Simulation summary

We ran r2SCAN meta-GGA on HfTi4Se8 (R-3m) and found that its distance between the nearest titanium and selenium atoms is 2.56 Å and its distance between the nearest hafnium and selenium atoms is 2.64 Å.
We ran r2SCAN meta-GGA on ordered Ba0.75Sr0.25Zn (P4/mmm) and found that its distance between the nearest strontium and zinc atoms is 3.38 Å and its distance between the nearest barium and zinc atoms is 3.50 Å.